| compound | space group | system | theory | remark | result | experiment |
|---|---|---|---|---|---|---|
| Cr1 Ir6 Ru1 | P4/mmm, No. 123 | - | DFT (r2SCAN) | - | a 5.401 Å; c-axis lattice parameter 3.823 Å | - |
| Al4 Cu1 Ni2 | Cm, No. 8 | - | DFT (PBEsol) | doubtful: the k-mesh, or the interpolation on it, may be too coarse | a 4.757 Å; lattice parameter b 2.743 Å | - |
| As4 In7 N2 P1 | Imm2, No. 44 | - | DFT (r2SCAN) | - | a 4.089 Å; lattice parameter b 4.091 Å; c-axis lattice parameter 39.79 Å | - |
| Ca2 Cu4 Mg1 Si3 | P-4m2, No. 115 | Bi_{Si} (4-fold site), 1 out of 12 | DFT (r2SCAN) | - | a 4.103 Å; c-axis lattice parameter 10.24 Å; avg. dopant–NN distance (4 neighbors) 2.743 Å; volume change per atom 2.545 % | - |
| PrC3O6H3 | R3m, No. 160 | N_{O} (3-fold site), 1 out of 12 | DFT (PBEsol) | - | a 10.51 Å; c-axis lattice parameter 3.974 Å; average distance from the dopant site to its nearest neighbor 1.291 Å; volume change per atom -2.336 % | - |
| Ag2 Ge1 Te4 Zn1 | I-4, No. 82 | Bi_{Te}, 1 out of 16 | DFT (r2SCAN) | - | a 6.334 Å; c-axis lattice parameter 12.22 Å; avg. dopant–NN distance (4 neighbors) 2.769 Å; volume change per atom 0.297 % | - |
| Nb2 Ni7 | C2/m, No. 12 | vanadium-on-Nb substitution, 25% V substitution | DFT (r2SCAN) | - | a 4.496 Å; avg. dopant–NN distance (16 neighbors) 2.756 Å; volume change per atom -1.607 % | - |
| ordered Hg0.6Zn0.4Te | Cm, No. 8 | vanadium-on-Zn substitution, 1 out of 6 | DFT (r2SCAN) | - | a 7.830 Å; lattice parameter b 22.52 Å; c-axis lattice parameter 4.555 Å; avg. dopant–NN distance (4 neighbors) 2.719 Å; volume change per atom 0.624 % | - |
| In5Ga3P4As4 | R3m | - | DFT (r2SCAN) | - | a 4.129 Å; c-axis lattice parameter 81.21 Å | - |
| zinc-blende BePo | - | - | hybrid DFT (HSE06) | - | a 5.839 Å; crystal density 7.275 g/cm^3; average nearest-neighbor distance 2.528 Å; mean separation ⟨d⟩ between beryllium and its 4 closest neighbors 2.528 Å | a = 5.838 Å (zincblende, 298 K), density = 7.3 g/cm³ (sphalerite) |
| Ir1 La1 P1 Si1 | P4/nmm, No. 129 | Cu_{Ir}, 1 out of 8 | DFT (r2SCAN) | - | a 4.160 Å; c-axis lattice parameter 9.269 Å; avg. dopant–NN distance (4 neighbors) 2.368 Å; volume change per atom 0.121 % | - |
| ordered BaMg0.5Zn1.5Si2 | P-4m2, No. 115 | - | DFT (r2SCAN) | - | a 4.449 Å; c-axis lattice parameter 10.80 Å | - |